DFT results

crystal, symmetry, system, functional, remark, result
Mg₅In, "P6̄2m, hexagonal", -, DFT (PBEsol), doubtful, density of states within about 0.2 eV of the Fermi energy 0.429 states/eV per atom
TiNiCu, I4mm, "(110) surface, 6.6 Å film", DFT (PBEsol), -, density of states within about 0.2 eV of the Fermi energy 0.778 states/eV per atom
L12 Ni₃Fe, "Pm3̄m, cubic", "(111)-oriented surface, 6.0 Å thick film", vdW-DF-C09, -, density of states within about 0.2 eV of the Fermi energy 0.989 states/eV per atom; maximum local spin moment 2.876 μ_B
Ti₂VN₃, "I4/mmm, tetragonal", "(001)-oriented surface, 12.5 Å thick film", vdW-DF, -, density of states within about 0.2 eV of the Fermi energy 0.586 states/eV per atom
Heusler TiCo2Sn, Fm-3m, "(110) surface, 6.4 Å film", DFT (PBEsol), -, density of states within about 0.2 eV of the Fermi energy 0.695 states/eV per atom; maximum local spin moment 0.073 μ_B
YRu₂Si₂, "I4/mmm, tetragonal", "(100)-oriented surface, 4.1 Å thick film", DFT (PBEsol), -, density of states within about 0.2 eV of the Fermi energy 0.983 states/eV per atom
AuAgAl, "R3m, rhombohedral", "(112̄0)-oriented surface, 7.4 Å thick film", r2SCAN+rVV10, -, density of states within about 0.2 eV of the Fermi energy 0.280 states/eV per atom
VMoC, "I4̄m2, tetragonal", "(100)-oriented surface, 4.2 Å thick film", DFT (r2SCAN), -, density of states within about 0.2 eV of the Fermi energy 0.666 states/eV per atom
YPtGa3, I-4m2, "(100) surface, 6.1 Å film", DFT (PBE), -, density of states within about 0.2 eV of the Fermi energy 0.502 states/eV per atom
WMoTe4, Pmn21, "sheet, 1 layer", rVV10, -, density of states within about 0.2 eV of the Fermi energy 0.197 states/eV per atom
ordered Ge₂.₅Si₁.₅C, "R3m, rhombohedral", -, PBE+D3, -, density of states within about 0.2 eV of the Fermi energy 0.121 states/eV per atom
PdZn, R-3m, -, DFT (PBEsol), -, density of states within about 0.2 eV of the Fermi energy 0.368 states/eV per atom; mean magnitude of the group velocity on the Fermi surface 8.128 10⁵ m/s
L21 MnRh₂Sn, -, "(110)-oriented surface, 4.4 Å thick film", DFT (r2SCAN), -, density of states within about 0.2 eV of the Fermi energy 0.559 states/eV per atom; spin polarisation of the electronic states near the Fermi level 1.29 %; maximum local spin moment 4.101 μ_B
chromium disulfide (CrS₂), "I4̄2d, tetragonal", "(110)-oriented surface, 5.4 Å thick film", DFT-LDA, "doubtful: the cells may differ in a second way, such as a distortion that only some of them made, so their differences needn't come from the stated change", density of states within about 0.2 eV of the Fermi energy 0.428 states/eV per atom; spin polarisation of the electronic states near the Fermi level 45.21 %; maximum local spin moment 1.746 μ_B
trigonal barium disilicide, -, "(112̄0)-oriented surface, 10.1 Å thick film", DFT-LDA, -, density of states within about 0.2 eV of the Fermi energy 0.301 states/eV per atom
TiCoNi₂Al₂, "Amm2, orthorhombic", "(010)-oriented surface, 4.1 Å thick film", DFT-LDA, -, density of states within about 0.2 eV of the Fermi energy 0.766 states/eV per atom
B20 PtAl, "P2₁3, cubic", "(001)-oriented surface, 9.8 Å thick film", WC, -, density of states within about 0.2 eV of the Fermi energy 0.327 states/eV per atom
Hg2STe, R3m, -, DFT (PBEsol), -, density of states within about 0.2 eV of the Fermi energy 0.088 states/eV per atom
AlCu, -, "(100)-oriented film, thickness ≈ 11 Å, Sn substituted for the outermost Al", WC, -, density of states within about 0.2 eV of the Fermi energy 0.287 states/eV per atom
Mn3Ir, -, "(0001) film, about 8 Å thick", PW91, -, density of states within about 0.2 eV of the Fermi energy 1.198 states/eV per atom
rock-salt InN, Fm-3m, "(001) surface, 11.8 Å film", PW91, -, density of states within about 0.2 eV of the Fermi energy 0.091 states/eV per atom
HfNbC₂, "R3̄m, rhombohedral", "(112̄0)-oriented surface, 4.8 Å thick film", DFT (PBE), -, density of states within about 0.2 eV of the Fermi energy 0.559 states/eV per atom
orthorhombic nickel germanide, -, "(100)-oriented surface, 10.8 Å thick film", DFT (PBE), -, density of states within about 0.2 eV of the Fermi energy 0.464 states/eV per atom
In₆Sn, "C2/m, monoclinic", -, DFT (r2SCAN), -, density of states within about 0.2 eV of the Fermi energy 0.423 states/eV per atom